compound & symmetry & system & functional & remark & result \\
\hline
BaRuIrGe$_{2}$ & I$\bar{4}$m2 & (100) slab, t$_{film}$ = 4.3 Å & r²SCAN & - & avg. NN distance r$_{NN}$ 2.572 Å; vertical distance between the film's topmost and bottommost nuclei 2.715 Å; smallest interatomic separation 2.372 Å \\
Nb$_{2}$W$_{2}$STe$_{7}$ & P3m1 & neutral Te interstitial (Te$_{i}$), 36-atom simulation cell & HSE06 & doubtful: the cell, or its vacuum, may be too small for this result & density of states within about 0.4 eV of the Fermi energy 0.331 states/eV per atom \\
Ca2MgNi4Sb3 & P-4m2 & neutral Mg interstitial, 30-atom cell, from the pure elements & MACE-MPA-0 (machine-learned potential) & - & defect formation enthalpy ΔH$_{f}$ 1.95 eV \\
thorium(IV) carbide (ThC) & - & (001)-oriented film, thickness ≈ 8 Å, Nb substituted for the outermost Th & HSE06 & - & density of states within about 0.2 eV of the Fermi energy 0.395 states/eV per atom \\
TiPd4 & I4/m & - & vdW-DF-cx & - & density of states within about 0.2 eV of the Fermi energy 0.979 states/eV per atom \\
Cd$_{3}$SnSe$_{4}$ & I$\bar{4}$2m & (100) slab, t$_{film}$ = 15.6 Å & HISS & - & E$_{vac}$ − E$_{VBM}$ 5.64 eV \\
Sr2OsH6 & Fm-3m & (110) surface, 10.7 Å film & AM05 & - & theoretical band-gap energy 2.13 eV \\
ordered HfS$_{1.5}$Se$_{0.5}$ & - & two-dimensional crystal & HSE06 & - & electron affinity 4.83 eV \\